crystal; space group; case; method; remark; result
polar orthorhombic (Pca21) Hf0.5Zr0.5O2 with La on 6.25% of the cation sites, compensating vacancies on 1.56% of the O sites and uncompensated vacancies on 3.12% of the O sites; -; stress-free, one quasi-random Hf15Zr15La2O61 cell, uniform polarization reversal with the polar and spacer layers swapping roles; DFT (LDA); "not checked against measurements; an electronic state is unsure"; "ΔE between final and initial polarization states, E_final − E_initial, with dopants kept on their original sites 47.4 meV per formula unit; spontaneous polarization P_s (half the switched charge along c) 50.7 μC/cm2"
shorted capacitor of polar (Pca21) Hf0.5Zr0.5O2 (001) on Ti-ended TiN(111) and under Ta-ended TaN(111); -; 8 cation planes thick, ordered alloy, rock-salt TiN and rock-salt TaN strained to fit the film, abrupt single-domain model, polarization counted from cubic fluorite, polarized toward the top interface; r2SCAN+rVV10; not checked against measurements; electric field across the film thickness (negative when opposing the polarisation) 4.5 MV/cm
GeO₂ on (110) germanium; -; "O atom (bonded to 2 Ge at 1.73 to 1.79 Å with an angle of 134°; 3.4 Å from the defect's centre; 0.6 Å into the amorphous GeO2 from the interface) at a Ge dangling bond (backed by three Ge) (charge -1; 0.5 Å into the Ge from the interface) in a stack"; r2SCAN ΔSCF on HSE06 geometries; "atoms' shifts narrowly missed their lab check; one small model of the interface"; defect-induced shift in the O 1s binding energy of the same atom -0.41 eV
monoclinic ZrO2; P21/c; Ni on Zr's site, charge +1, spin 1/2, about C1 symmetry, nucleus: Ni with 6 O at 1.84 to 2.05 Å, part of the defect, 1.93 Å from the atom with the most spin; PBEsol on HSE06 geometries; "not checked against measurements; a lower, rearranged state exists"; nickel-61 quadrupolar coupling constant C_Q -10.5 MHz
amorphous In-Ga-Zn oxide (In:Ga:Zn = 4:1:1); -; "O atom (bonded to 1 In and 2 Ga; to 2 In and 2 Ga without the defect; 1.93 Å from the defect) at an O vacancy (charge +2; the missing O was bonded to 2 In and 1 Ga; nearest metals In at 2.0 Å, Ga at 2.1 Å, In at 2.7 Å, Zn at 3.1 Å and Ga at 3.1 Å)"; DFT (r2SCAN); "such values missed their lab check; a learned potential made the glass; the sign means little, as η is near 1"; "nuclear quadrupole coupling constant C_Q of ¹⁷O -3.93 MHz; η_Q 0.98"
monoclinic HfO2; P21/c; Ba on Hf's site; hybrid DFT (HSE06); "a charge may not be stable; the host's gap may be too narrow"; "(2+/0) transition level above the valence band 0.89 eV; (2+/0) transition level below the conduction band 4.83 eV"
clean Al(111) surface; -; "O atom (in CO; bonded to C) of the adsorbed product of the step Ni(CO)4 → Ni(CO)3* + CO*, coverage 0.91 per nm²"; RPBE ΔSCF on r2SCAN+rVV10 geometries; "not checked against measurements; the product may have lower forms"; O 1s binding energy shift relative to O bonded to C in gas-phase Ni(CO)₄ (work function of the adsorbate-free surface added) -3.66 eV
gas-phase abstraction Al(CH3CH(CH3)O)(CH3)2 + H → Al(CH3CH(CH3)O)(CH2)(CH3) + H2; -; -; transition-state theory with Eckart tunneling on CCSD(T)//ωB97X-D3(BJ); this method's rates of abstraction were about tenfold off measurements; "log10(k_∞/cm³ molecule⁻¹ s⁻¹) at 100 °C -15.3; log10(k_∞/cm³ molecule⁻¹ s⁻¹) at 200 °C -14.4; log10(k_∞/cm³ molecule⁻¹ s⁻¹) at 300 °C -13.8; log10(k_∞/cm³ molecule⁻¹ s⁻¹) at 400 °C -13.4"